First-principles data

Q: What does r²SCAN+SOC give for Al substituting for Ga in Ga3In2NiY3 [No. 157] (site fraction 1/9)?
A: The density of states within about 0.4 eV of the Fermi level is 0.363 states/eV per atom.

Q: What does PBEsol give for Ga4BNP4(010) [No. 8] (t_film = 7.2 Å)?
A: The electron affinity is 4.2 eV.

Task: estimate the mBEEF result for the neutral Ca vacancy (site 1 of 2) in LaMg4Ca3 [No. 123] (vs. pure elements, 32 atoms/cell) (remark: doubtful: it includes the strain energy of another functional's geometry).
Answer: defect formation energy 1.3 eV

Q: What does r2SCAN give for In2Ni2Sr(001) [No. 12] (t_film = 9.6 Å)?
A: The work function is 4.1 eV.

Q: What does r2SCAN give for CrGa2AlO6 [R3]?
A: The calculated widest gap near the Fermi level is 3.269 eV and the calculated gap between filled and empty levels is 3.269 eV.

Q: What does PBEsol give for CdSnSe2(110) [No. 123] (t_film = 11.6 Å)?
A: The surface energy is 0.3 J/m2.

Task: estimate the DD-RSH-CAM result for Cr substituting for Mg in rocksalt magnesium oxide (site fraction 1/27) (remark: doubtful).
Answer: calculated widest gap near the Fermi level 5.779 eV
When undoped MgO (rock-salt, Fm-3m) is measured, the band gap is 7.8 eV (approximate).

Task: estimate the PBEsol result for Mg2SrAs2(10-11) [No. 164] (t_film = 16.9 Å).
Answer: electron affinity 2.5 eV

Task: estimate the HSE06 result for Sc2VAsO8 [I-4m2].
Answer: onset of strong absorption (10 per μm) 5.417 eV, reflectance at 589 nm 11.01 %, refractive index at 589 nm 1.993, extinction coefficient at 589 nm 0.000 and refractive index at 193 nm 2.430

Task: estimate the r2SCAN result for a neutral Sn-on-Ge antisite defect (site 7 of 9) in ordered Sn0.3125Ge0.5625Si0.125 [No. 8] (cell size N_atoms = 48).
Answer: density of states within about 0.4 eV of the Fermi level 0.075 states/eV per atom

Q: What does PET-MAD-S 1.6 (machine-learned potential) give for SnSrS2F [No. 129]?
A: The bulk modulus is 58 GPa.

Q: What does rev-vdW-DF2 give for AsSeCl [P3m1]?
A: The elastic constant C13 is 13.71 GPa, the elastic constant C33 is 33.51 GPa, the elastic constant C44 is 11.91 GPa and the Poisson's ratio (Hill average) is 0.250.

Q: What does AM05 give for Ga2Co(010) [No. 70] (t_film = 6.5 Å) (remark: doubtful: it includes the strain energy of another functional's geometry)?
A: The surface energy is 1.6 J/m2.

Q: What does HSE12 give for AgCaAsO4 [No. 82]?
A: The calculated widest gap near the Fermi level is 3.926 eV and the calculated gap between filled and empty levels is 3.926 eV.

Task: estimate the HSE06 result for Cu2MgSe2(11-20) [No. 166] (t_film = 15.7 Å).
Answer: mean distance to the nearest neighbour 2.484 Å, distance between the film's outermost nuclei 14.32 Å and shortest distance between two atoms 2.402 Å

Q: What does r²SCAN+D4 give for the (100) surface of LaZnAl [Imm2] (6.9 Å film)?
A: The work function is 3.3 eV.

Task: estimate the r2SCAN result for the (100) surface of EuCuGa3 [I4mm] (8.4 Å film) (remark: not the ground state; doubtful).
Answer: density of states within about 0.2 eV of the Fermi level 0.744 states/eV per atom and spin polarisation near the Fermi level 44.83 %

Task: estimate the LDA result for TaHfC2(110) [No. 129] (t_film = 11.3 Å) (remark: doubtful: it includes the strain energy of another functional's geometry).
Answer: surface energy 2.1 J/m2

Task: estimate the SCAN result for PdV5 [No. 65].
Answer: calculated band gap 0.0 eV

Q: What does PBEsol give for the neutral S vacancy (next to 2 Cd and 4 Mg) in Cd2Mg2S3Se [No. 65] (cell size N_atoms = 32)?
A: The density of states within about 0.4 eV of the Fermi level is 0.052 states/eV per atom.

Task: estimate the PBEsol+DMFT result for an isolated sheet of MoWSTe3 [No. 11] (2 layers thick).
Answer: largest lasting moment of a d shell in the paramagnet 0.000 μB and largest instantaneous moment of a d shell 1.771 μB

Q: What does HSE06 give for Bi substituting for As in cadmium diarsenide [No. 98] (site fraction 1/16)?
A: The calculated widest gap near the Fermi level is 0.798 eV and the calculated gap between filled and empty levels is 0.798 eV.
When undoped CdAs2 (I4122) is measured, the band gap is 1.0 eV (approximate value, crystalline).

Task: estimate the PBEsol result for Ta2TiSi6 [No. 21].
Answer: volume 14 Å³/atom

Q: What does LDA give for bismuth selenide(0001) [No. 167] (t_film = 13.0 Å) (remark: doubtful: it includes the strain energy of another functional's geometry)?
A: The surface energy is 0.4 J/m2.